First-principles data

amorphous SiO2 with 4.1 OH per nm², methoxo(methyl)bis(methylcyclopentadienyl)hafnium adsorbed, 1.45 nm² cell, gas at 10 Pa / transition-state theory on rev-vdW-DF2//r2SCAN+rVV10 (remark: not checked against measurements; one patch of a glass that a learned potential made; the reference surface relaxed to a lower form; the slab has a lower form) / log10 of the equilibrium fractional coverage by the intact molecule, ignoring reactions (250 °C) -2.8
anation of [Ga(H₂O)₆]³⁺ by HS⁻ in aqueous medium to yield [Ga(HS)(H₂O)₅]²⁺ and H₂O, ligand, in any protonation state: sulfide / ωB97M-V/C-PCM//B3LYP-D4 with no outer waters (remark: the same calculation in ωB97M-V/SMD missed its lab check) / log10 of the binding constant at 25 °C 20.9
gaseous NiH2⁻, doublet, anion of: nickel dihydride / ωB97X-D3(BJ) / Hirshfeld charge on the Ni atom -0.43 e / Hirshfeld charge on each H atom -0.28 e / Hirshfeld spin population on the Ni atom 1.01 / Hirshfeld spin population on each H atom -0.01
fluorinated monoclinic HfO₂(-111) surface (18.3 F/nm²), surface Hf atom (bonded to 5 F and O, and to N of the adsorbate; 0.1 Å below the adsorbate-free surface's top heavy atom) beside intact adsorbed SiMe3(NMe2), θ = 0.76 nm⁻² / HSE06 ΔSCF on r2SCAN+rVV10 geometries (remark: its lab check passed, but had no case like this; the surface is metastable, as it has a lower form; its calibration, in a metal, may not carry over; a bond of the surface opens; less sure for a transition metal in a compound) / core-level Hf 4f7/2 binding energy (from the vacuum level of the adsorbate-free surface, calibrated to one measured line) 25.10 eV
gaseous Ga(SiCl3)Cl2⁺, doublet, cation of: dichloro(trichlorosilyl)gallium / ωB97X-D3(BJ) / Hirshfeld charge on the Ga atom 0.55 e / Hirshfeld charge on the trichlorosilyl ligand 0.53 e / Hirshfeld charge on each lone Cl on the central Ga -0.04 e / Hirshfeld spin population on the Ga atom 0.23 / Hirshfeld spin population on the trichlorosilyl ligand 0.56 / Hirshfeld spin population on each lone Cl on the central Ga 0.1
fluorinated α-Al2O3(0001), with 5.1 terminal F and 5.1 bridging F per nm², etch step *AlF2 + HF(g) → *AlF2-F + H (on 1 O) (HF splitting its H-F bond), 1.37 nm² cell / RPBE//r2SCAN+rVV10 (remark: not checked against measurements; a higher saddle may lie on the way) / activation barrier (from the adsorbed state) 0.57 eV / transition-state energy (relative to the separated reactants) 0.32 eV
ZnO (P63mc) at a doping level of 2.6×10²¹ cm⁻³ (6.25% substitution of O by S), regularly spaced neutral dopants, constrained to the pristine r2SCAN cell, no SO coupling / TASK on r2SCAN geometries (remark: not checked against measurements) / shift on doping of the lowest level into which the valence band edge splits -0.156 eV / spectral weight of the lowest level into which the valence band edge splits 32 % / shift on doping of the second-lowest level into which the valence band edge splits 0.311 eV / spectral weight of the second-lowest level into which the valence band edge splits 57 %
ZrCl₄ on NH₂/NH-covered amorphous Si₃N₄ (4.3 and 4.3 per nm², respectively), associative (non-dissociative) adsorption at 0.86 nm⁻² / r2SCAN+rVV10 (remark: one small patch, and a learned potential made the glass; the surface is metastable, as it has a lower form) / net Bader charge on the adsorbate -0.21 e / vacuum level shift on adsorption 1.71 eV
3C-SiC [F-43m], Nb on Si's site, charge +1 / DFT-r2SCAN / on-site force constant of Nb (in any direction) 30.1 eV/Å²
one-atom-thick Ag film lattice-matched to Pt(111) / r2SCAN+rVV10 (remark: the slab's magnetism may be an artefact; the added element's arrangement is assumed) / work function 4.8 eV
a-In–Ga–Zn–O with cation ratio In:Ga:Zn = 2:1:1, O atom (neighbours In at 2.08 Å (which has 5 O), In at 2.13 Å (6 O), In at 2.16 Å (5 O); 2.86 Å from the defect) at an O vacancy (charge 0; the missing O was bonded to 2 In and 2 Zn; nearest metals Zn at 1.6 Å, Zn at 1.9 Å, In at 2.1 Å, In at 2.5 Å and Ga at 3.4 Å), spectrum broadened by 1 eV, photon energies calibrated using the experimental ZnO peak / LAK with a full core hole on r2SCAN geometries (remark: such values missed their lab check; a learned potential made the glass) / onset of the O K-edge absorption (where the cross-section reaches 0.25 Mb) 531.14 eV / centroid of the O K-edge absorption (over 528 to 548 eV) 538.40 eV / peak energy of the O K-edge absorption (1st of 3 peaks) 533.2 eV / peak energy of the O K-edge absorption (2nd of 3 peaks) 536.3 eV / peak energy of the O K-edge absorption (3rd of 3 peaks) 540.3 eV
wurtzite OZn, zinc monovacancy (VZn), energetically preferred configuration in each charge state / DFT-HSE06 (remark: not checked against measurements) / relaxation volume (charge -1, Fermi level at the valence band top) 2.9 Å³ / relaxation volume (charge -1, Fermi level at the conduction band bottom) 0.3 Å³ / slope of the formation energy with tensile biaxial strain in the (001) plane (charge -1, Fermi level at the valence band top) -21 meV/% / slope of the formation energy with tensile strain under uniaxial stress along [100] (charge -1, Fermi level at the valence band top, minimum over orientations) -10 meV/% / slope of the formation energy with tensile strain under uniaxial stress along [100] (charge -1, Fermi level at the valence band top, maximum over orientations) -4 meV/%
substitutional Au on the Ta site in amorphous Ta₂N, site-averaged / PBEsol on r2SCAN geometries (remark: not checked against measurements; a learned potential made the glass; some hops differ from the host atom's; only 1 site gave a value; sites were chosen for an easy hop of the host's atom) / binding energy to a neighbouring Ta vacancy (positive if they attract) 0.50 eV / activation energy of the vacancy hop relative to Ta's own (barrier difference less binding) -0.78 eV
*Mo(OH) → *MoO + *H over Mo(321) / rev-vdW-DF2 (remark: this method missed its lab check) / activation barrier from the adsorbed reactant 0.88 eV
gaseous In(OH)3⁻, doublet, anion of: trihydroxoindium / ωB97X-D3(BJ) / Hirshfeld charge on the In atom 0.28 e / Hirshfeld charge on each hydroxo ligand -0.43 e / Hirshfeld spin population on the In atom 0.74 / Hirshfeld spin population on each hydroxo ligand 0.09
bare W(110), reaction Mo(CO)6 → Mo(CO)5* + CO* at a full inhibitor layer of CF3COOH (bound by CF3COOH → C2OF3* + O* + ½ H2; 3.4 per nm²), 1.48 nm² cell / rev-vdW-DF2//r2SCAN+rVV10 (remark: not checked against measurements; the inhibitors move aside, over an unknown barrier) / reaction energy (from the separated reactants to the adsorbed products) -0.16 eV
diamond cubic Si [Fd-3m], Zn on Si's site next to interstitial Fe, charge 0, spin 2, about Cs symmetry, nucleus: Si with 4 Si at 2.36 to 2.40 Å and 1 Fe at 2.91 Å, 2.91 Å from the atom with the most spin, mean of 2 alike / DFT-HSE06 (remark: the isotropic part lacks core polarization) / principal ²⁹Si hyperfine value (smallest in size) -5.89 MHz / principal ²⁹Si hyperfine value (middle in size) -5.95 MHz / principal ²⁹Si hyperfine value (largest in size) -7.64 MHz
rutile TiO2, (101) film at -0.5% biaxial strain, space group P21/c, the ideal rutile cell's axes / r2SCAN+rVV10 (remark: not checked against measurements) / lattice constant a 4.573 Å / lattice constant b 4.561 Å / lattice constant c 2.954 Å / volume per formula unit 30.80 Å³ / largest deviation of a cell angle from 90° 0.5 degrees
amorphous InGaZnO4 of low density (5.53 g/cm³), O atom (bonded to 1 In, 1 Ga and 2 Zn at 1.85 to 2.18 Å), defect-free, quenched sample 8 / HSE06 on r2SCAN geometries (remark: such values missed their lab check; a learned potential made the glass) / quadrupole coupling C_Q of ¹⁷O 2.22 MHz
Zn_Co in CoAl(110) (Al/Co-terminated, site depth 4.1 Å) / BEEF-vdW on rescaled rev-vdW-DF2 geometries (remark: the same calculation in rev-vdW-DF2 missed its lab check on pure metals) / substitution energy (Zn taken from solid Zn, Co returned to ferromagnetic solid Co) 1.74 eV
gas-phase reaction TiCl3(acac) → TiCl2(acac) + Cl, acac: acetylacetonato / ωB97M(2)//PBE0-D3(BJ) / bond dissociation enthalpy at 298 K 304.0 kJ/mol
hydrogenated amorphous silicon nitride (SiN:H) with 20% H (modelled as Si44N62H26), reaction Si-N + H2 → Si-H + H-N of one molecule with one Si-N bond, at one 1.88 Å bond picked for a low transition state, with the attacked Si bonded to 4 N, and the leaving N to 3 Si at angles of 119° and 129° to the bond, at the transition state / r2SCAN+rVV10 (remark: the glass is a bond-switching model) / imaginary wavenumber with the rest of the glass held still 320 cm-1 / distance from the attacked Si to the leaving N 2.64 Å / distance from the attacked Si to the molecule's attacking H 1.87 Å / distance from the molecule's attacking H to the transferred H 0.81 Å / distance from the leaving N to the transferred H 1.81 Å
bare TiN(100), Si2Cl6 adsorbed, 1.16 nm² cell / optB88-vdW//r2SCAN+rVV10 (remark: not checked against measurements; the adsorbed molecule has a nearly broken bond) / molecular adsorption energy (negative if bound) -3.08 eV
Cu-Al compound CuAl [C2/m], cobalt replacing aluminum (CoAl), the 4i Al position whose shortest interatomic distance is 2.50 Å, to Cu, lattice parameter β = 125° / r2SCAN + defect scattering theory (remark: not checked against measurements; the functionals differ widely) / residual resistivity in the dilute limit (averaged over directions) 5.76 μΩ cm per at.% / residual resistivity in the dilute limit (along a) 6.28 μΩ cm per at.% / residual resistivity in the dilute limit (along b) 5.65 μΩ cm per at.% / residual resistivity in the dilute limit (along c) 5.06 μΩ cm per at.%
aqueous conversion of [MoCl(OH)5]²⁻ (octahedral, triplet) to [MoOCl(OH)3]²⁻ (trigonal bipyramidal, singlet), balanced with H2O(l) / LC-ωPBE-D3(BJ)/SMD//B3LYP-D4 with no outer waters (remark: not checked against measurements) / standard Gibbs energy change at 25 °C 26.4 kJ/mol
gaseous AlHEt2, name: diethylhydridoaluminium / CCSD(T)//ωB97X-D3(BJ) / vertical ionization energy 9.38 eV / adiabatic ionization energy 8.60 eV
CoSi₂ (cobalt silicide) [Fm-3m], suspended (111)-oriented film, 3.07 nm in thickness,, 30 atomic planes, both surfaces ending in Si 0.77 Å above the adjacent Co plane as cut / PBEsol on rescaled r2SCAN geometries / density of states at the Fermi level 0.426 states/(eV atom)
cubic BP, hydrogen interstitial (Hᵢ), -1 charge state, 1 × 10²⁰ defects per cm³, at 300 K within the relaxation time approximation, excluding scattering by free carriers / r2SCAN + T-matrix and Boltzmann transport (remark: this method missed its lab check on dopants that give free carriers) / phonon frequency (below which 50% of the heat is carried) 4.1 THz / phonon mean free path (below which 50% of the heat is carried) 980 nm
P42/nmc-phase Hf₀.₅Zr₀.₅O₂ whose cation sites are 12.5% Dy and whose O sites are 3.12% vacant, the vacancies compensating the dopant, zero pressure, one Hf₁₄Zr₁₄Dy₄O₆₂ SQS / DFT-HSE06 (remark: not checked against measurements; the tetragonal cell is distorted, and is tetragonal only on average; nearer to cubic than to tetragonal) / mean optical permittivity 4.49
near-interface Ge dangling bond with two Si and one Ge back-bonds at SiO₂ on strain-relaxed Si₀.₂₅Ge₀.₇₅(001), 0.9 Å into the Si0.25Ge0.75 from interface 1, total charge 0, reaction: Ge• + H2 → Ge-H + H / r2SCAN+rVV10 (remark: one path at one site in one model; the released atom ends up bonded, not free; the same calculation in HSE06 missed its lab check) / forward barrier 0.66 eV
O-adsorbed Cu(110) (θ = 11.2 O/nm², initially adsorbate-free surface), reaction H2O(g) → O(surface) + H2(g), 0.72 nm² supercell / r2SCAN+rVV10 (remark: this method missed its lab check; a rebuilt layer, which a real surface needn't reach; r2SCAN+rVV10's magnetism here may be an artefact) / mean reaction energy (from zero up to this coverage) 0.62 eV
yttrium-doped Al₀.₈₃Sc₀.₁₇N, hexagonal BN-like polymorph with planarity enforced, 12.5% cation-site doping, zero pressure, one Al₃₄Sc₈Y₆N₄₈ SQS / r2SCAN+rVV10 (remark: not checked against measurements) / lattice constant a 3.448 Å / lattice constant c 4.353 Å